First-principles data

OH-terminated amorphous SiO2 (4.1 OH nm⁻²), band of the symmetric Si-O stretch of O bonded to C and Si (mixed with the skeletal bend at Si bonded to C and three O; one mode per cell) at the reacting site after the step O-H* + SiPh(OMe)3 → O-SiPh(OMe)2* + MeOH, 1.5 nm² surface cell | DFT (PBEsol) (remark: not checked against measurements; one small patch, and a learned potential made the glass; the product may have lower forms; rough, from few k-points) | infrared intensity (per cell, summed over both in-plane directions) 150 km/mol
otherwise hydrogen-covered silicon (110) face, band of the Ge-Si stretch of SiH3 bonded to Ge (mixed with the motion of the slab's own bonds; one mode per cell) at the reacting site after the step SiH4(g) → SiH3* + H* (at two bonded surface atoms (bare Ge and bare Ge)), 1.3 nm² surface cell | DFT (PBEsol) (remark: not checked against measurements; the product may have lower forms) | infrared intensity (per cell, field normal to the surface) 0.0 km/mol